Simulation summary

Crystal; System; Method; Remark; E_abs for electron photoemission to the conduction band from q = -3 (vertical) [eV]
m-hafnium oxide; Re on the Hf site, spin-polarized, total moment 3 μB at charge state -2 and 2 μB at charge state -3, not the lowest-energy structure but a metastable one at charge state -3; r2SCAN; "one charge is never the lowest (negative U); the spin is unsure; one charge would lose its carrier to a band; such energies were too low in their lab check"; 0.85